DFT results

hybrid DFT (HSE06) predicts that the complex formed by indium at the hafnium position and lutetium at the hafnium position in monoclinic hafnium oxide (charge -1, spin 1/2, about C1 symmetry, nucleus: O with 1 Hf at 2.10 Å, 1 Lu at 2.23 Å and 1 In at 2.28 Å, with the most spin) (remark: this charge is never the stable one) has an integrated p spin density inside the atomic PAW sphere of 0.667 electrons.

hybrid DFT (HSE06) predicts that Ge on Al's site next to interstitial H in wurtzite AlN (P63mc) (charge -1, spin 1/2, about Cs symmetry, nucleus: N with 3 Al at 1.84 Å, 2.3 Å from the atom with the most spin) (remark: this charge is never the stable one) has an integrated p spin density inside the atomic PAW sphere of 0.098 electrons.

hybrid DFT (HSE06) gives the complex formed by nitrogen at the oxygen position and a copper interstitial defect in α-alumina (R-3c, #167) (charge -1, spin 1/2, about C1 symmetry, nucleus: N with 4 Al at 1.86 to 2.01 Å and 1 Cu at 1.93 Å, part of the defect, 3.79 Å from the atom with the most spin) (remark: this charge is never the stable one) an integrated p spin density inside the atomic PAW sphere of 0.004 electrons.

hybrid DFT (HSE06) gives C on O's site next to C on O's site in monoclinic ZrO2 (P21/c) (charge +1, spin 1/2, on the O site with 3 Zr at a mean 2.09 Å and the O site with 3 Zr at a mean 2.09 Å, about C1 symmetry, nucleus: O with 4 Zr at 2.16 to 2.28 Å, 2.97 Å from the atom with the most spin) an integrated p spin density inside the atomic PAW sphere of 0.013 electrons.

hybrid DFT (HSE06) gives the complex formed by scandium at the hafnium position and tantalum at the hafnium position in ordered Hf0.5Zr0.5O2 (Pc, #7) (polar orthorhombic phase, Hf and Zr in alternate (001) planes, charge -1, spin 1/2, about C1 symmetry, nucleus: O with 1 Ta at 2.05 Å, 1 Zr at 2.13 Å and 1 Hf at 2.15 Å, 2.05 Å from the atom with the most spin) an integrated p spin density inside the atomic PAW sphere of 0.003 electrons.

hybrid DFT (HSE06) gives the complex formed by lithium at the gallium position and a hydrogen interstitial defect in GaN (gallium nitride) (charge 0, spin 1/2, about Cs symmetry, nucleus: N with 3 Ga at 1.94 to 1.98 Å and 1 Li at 2.12 Å, with the most spin) an integrated p spin density inside the atomic PAW sphere of 0.502 electrons.